Calculated properties

Task: estimate the ωB97M-V//ωB97X-D3(BJ) result for the gas-phase dissociation BCl2(acac)⁻ → BCl2⁻ + acac (acac: acetylacetonato) (remark: not checked against measurements).
Answer: ΔE of dissociation at 0 K 5.76 eV

Q: What does ωB97M-V//ωB97X-D3(BJ) give for the gas-phase dissociation Zn(EtCp)⁺ → Zn + EtCp⁺ (remark: not checked against measurements; a ground state's spin is unsure)?
A: The ΔE of dissociation at 0 K is 1.19 eV.

Task: estimate the ωB97M-V//ωB97X-D3(BJ) result for the gas-phase dissociation MoF5(SMe)⁻ → MoF4(SMe) + F⁻ (remark: not checked against measurements).
Answer: ΔE of dissociation at 0 K 3.64 eV

Q: What does ωB97M-V//ωB97X-D3(BJ) give for the gas-phase dissociation InF2(NH2)⁺ → InF(NH2) + F⁺ (remark: not checked against measurements)?
A: The ΔE of dissociation at 0 K is 12.27 eV.